First-principles data

Formula & Symmetry & System & Functional & Bulk modulus [GPa] \\
\hline
CdAlGaS4 & P2 & 2 + 2 superlattice & SevenNet-0 (machine-learned potential) & 35 \\